At the MACE-MPA-0 (machine-learned potential) level, AgAlSnO4 [#82] shows a lowest optical phonon at the zone centre (negative if imaginary) of 36.90 cm⁻¹.